Calculations on Sn$_3$Si$_7$ (No. 119) with r²SCAN yield a density of states within about 0.2 eV of the Fermi level of 0.119 states/eV per atom.
Calculations on MgTa2Zr (P4mm) with HSE yield a density of states within about 0.2 eV of the Fermi level of 0.884 states/eV per atom.
With r²SCAN, we obtain for BaLiIn$_3$ (No. 119) (at the lattice parameters of BaZnIn$_3$) a density of states within about 0.2 eV of the Fermi level of 0.412 states/eV per atom.
With LAK, we obtain for Ga$_2$SbS$_4$ (No. 87) ((001)-plane biaxial strain: +0.8%) (remark: doubtful: a missing or small moment may come from starting with too little spin, or none) a density of states within about 0.2 eV of the Fermi level of 0.676 states/eV per atom.
Calculations on Ti$_2$NbCN$_2$ (No. 44) with HSE03 yield a density of states within about 0.2 eV of the Fermi level of 0.293 states/eV per atom.
With GGA-PBEsol, we obtain for Co$_5$Pd (No. 164) a density of states within about 0.2 eV of the Fermi level of 1.092 states/eV per atom, a spin polarisation near the Fermi level of -70.50 % and a largest spin moment on one atom of 1.773 μB.
Calculations on V$_3$S$_4$Se$_2$ (No. 156) (at the lattice parameters of Sn$_3$S$_4$Se$_2$) with LDA yield a density of states within about 0.2 eV of the Fermi level of 1.218 states/eV per atom, a spin polarisation near the Fermi level of 89.85 % and a largest spin moment on one atom of 1.254 μB.
With optPBE-vdW, we obtain for BaPdSb$_2$ (No. 63) (remark: doubtful) a density of states within about 0.2 eV of the Fermi level of 0.344 states/eV per atom.
With HSE, we obtain for WPt (No. 129) a density of states within about 0.2 eV of the Fermi level of 0.429 states/eV per atom, a mean Fermi velocity of 6.484 10⁵ m/s, a shear modulus (Hill average) of 100.0 GPa, a Young's modulus (Hill average) of 270.0 GPa, an elastic constant C11 of 591.9 GPa and an elastic constant C12 of 96.81 GPa.
Calculations on TiPt$_4$Al$_3$ (No. 139) with r2SCAN+SOC yield a density of states within about 0.2 eV of the Fermi level of 0.408 states/eV per atom.
With LDA, we obtain for Ge$_2$Sn$_5$Si (No. 35) ((001)-plane biaxial strain: +3%) a density of states within about 0.2 eV of the Fermi level of 0.138 states/eV per atom, an energy relative to the unstrained cell of 13.57 meV/atom and a mean in-plane stress, positive in tension of 2.323 GPa.
With GGA-PBEsol, we obtain for LaBiRuAlO$_6$ (No. 146) a density of states within about 0.2 eV of the Fermi level of 0.445 states/eV per atom, a spin polarisation near the Fermi level of -84.29 % and a largest spin moment on one atom of 0.609 μB.
Calculations on Pb$_2$Fe$_2$OS$_2$F$_2$ (No. 139) with LDA yield a density of states within about 0.2 eV of the Fermi level of 0.579 states/eV per atom, a spin polarisation near the Fermi level of -45.69 % and a largest spin moment on one atom of 3.101 μB.
With r²SCAN, we obtain for Ru3Pt (Pm-3m) a density of states within about 0.2 eV of the Fermi level of 0.972 states/eV per atom and a mean Fermi velocity of 6.295 10⁵ m/s.
Calculations on SnSi$_3$ (No. 51) (-3% [001] uniaxial strain, lateral dimensions fixed) with rMS-RPBEl yield a density of states within about 0.2 eV of the Fermi level of 0.099 states/eV per atom, an energy relative to the unstrained cell of 8.309 meV/atom and a uniaxial stress, positive in tension of -3.819 GPa.
Calculations on SrRuP (No. 129) with SCAN yield a density of states within about 0.2 eV of the Fermi level of 0.517 states/eV per atom.
With optB88-vdW, we obtain for InCu (No. 194) a density of states within about 0.2 eV of the Fermi level of 0.443 states/eV per atom and a mean Fermi velocity of 10.47 10⁵ m/s.
Calculations on Al2Y (I4/mmm) with optB88-vdW yield a density of states within about 0.2 eV of the Fermi level of 0.765 states/eV per atom.
Calculations on CsRb$_3$K$_2$As$_2$ (No. 156) with GGA-PBEsol yield a density of states within about 0.2 eV of the Fermi level of 0.507 states/eV per atom.
With HSEsol+SOC, we obtain for B19 MoIr (No. 51) ((001)-plane biaxial strain: +2%, cell clamped out of plane) a density of states within about 0.2 eV of the Fermi level of 0.533 states/eV per atom, a mean Fermi velocity of 6.212 10⁵ m/s, an energy relative to the unstrained cell of 30.66 meV/atom and a mean in-plane stress, positive in tension of 16.38 GPa.
With LAK, we obtain for SrPb$_2$Bi (No. 123) a density of states within about 0.2 eV of the Fermi level of 0.600 states/eV per atom.
Calculations on CaAgCuSi2 (I-4m2) with r2SCAN-L yield a density of states within about 0.2 eV of the Fermi level of 0.286 states/eV per atom.
Calculations on Rh3Cu2In (P4/mmm) with HSE12s yield a density of states within about 0.2 eV of the Fermi level of 0.508 states/eV per atom, a spin polarisation near the Fermi level of -18.61 % and a largest spin moment on one atom of 1.020 μB.
With r²SCAN, we obtain for Sn$_2$CGe (No. 186) a density of states within about 0.2 eV of the Fermi level of 0.173 states/eV per atom.